crystal; space group; system; method; result
B1 BaTe; -; -; r²SCAN; static relative permittivity 11
monoclinic ordered Sn0.25Si0.75O2; C2/m; +1% biaxial strain in the (100) plane, other dimensions held; r²SCAN; effective mass of electrons 0.37 m0